B3LYP-D4/C-PCM with 12 explicit outer waters predicts that [B(HO2)(OH)3]⁻ in aqueous solution (tetrahedral, singlet, ligand bound by 1 O, protonated at O; ligand, in any protonation state: peroxide) has a ⟨r(B–O_lig)⟩ of 1.531 angstrom, a mean B–O(hydroxido) bond length of 1.462 angstrom, a number of solute–outer water hydrogen bonds with the solute as donor of 3 and a number of hydrogen bonds accepted from outer-sphere water molecules of 6.